Computed values

| formula | symmetry | method | computed band gap [eV] |
|---|---|---|---|
| Si5Br12 | R3 | r²SCAN+D4 | 4.28 |